Computed values

Within r²SCAN+rVV10+SOC, Mo3Si4 (I4/mmm) is found to have a mean atomic volume of 14 A^3/atom.
Within DFT-r2SCAN, CuGeSbTe (#160) is found to have a ρ of 5.886 g/cc, an average distance from each atom to its closest neighbor of 2.560 Å, a unit cell dimension a of 4.253 Å, a lattice constant c of 20.82 Å and a mean distance between the antimony site and the 4 closest atoms of 2.669 Å.
Within DFT (LDA), FeCo3Pt2 (P2/m) is found to have a DOS within ~0.2 eV of E<sub>F</sub> of 1.189 states/eV per atom, a spin polarisation in the vicinity of the Fermi level of -49.37 % and a maximum local spin moment of 2.720 Bohr magnetons.
Within DFT-PBEsol, BaYAuTe3 (P21/m) is found to have a Debye temperature Θ<sub>D</sub> from the average sound velocity of 164.9 K.
Within DFT-HSE06, CdNa<sub>2</sub>SiS<sub>2</sub>Se<sub>2</sub> (#42) is found to have a calculated minimum direct band gap of 2.679 eV.
Within PET-MAD-S 1.6 (machine-learned potential), Cs2RbAsF6 (Fm-3m) is found to have a mean atomic volume of 21 A^3/atom.
LaBa<sub>2</sub>SbO<sub>6</sub> (#225) was studied in DFT-r2SCAN, where its E<sub>f</sub> equals -2.9 eV per atom.
Within HSE12s, hcp Pb (P63/mmc) (started as C2/m) is found to have a DOS within ~0.2 eV of E<sub>F</sub> of 0.477 states/eV per atom and an average Fermi velocity of 13.23 10⁵ m/s.
Within DFT-HSE06, Nb7Au (P4/mmm) is found to have a DOS within ~0.2 eV of E<sub>F</sub> of 0.671 states/eV per atom.
Within DFT-r2SCAN, Rb<sub>2</sub>KTeH (P4/mmm) (+3% axial strain in the [100] direction) is found to have a softest optical mode frequency at q = 0 (negative if unstable) of 31.51 1/cm, a mean electronic dielectric constant ε<sub>∞</sub> of 3.555 and a n<sub>avg</sub> (long-wavelength limit, mean over directions) of 1.886.
Within vdW-DF3-opt1, Al<sub>4</sub>Te<sub>4</sub>BrClI<sub>2</sub> (#1) is found to have a hole conductivity effective mass (directional harmonic mean) of 0.615 m_0 and a formation energy referenced to the Cm phases of Al<sub>2</sub>Te<sub>2</sub>ClI and Al<sub>2</sub>Te<sub>2</sub>BrI of 0.427 meV atom⁻¹.
LiSeO<sub>3</sub>F (#12) (on the lattice of LiSO3F) was studied in SevenNet-l3i5+D3(BJ) (machine-learned potential), where its softest optical mode frequency at q = 0 (negative if unstable) equals 52.83 1/cm.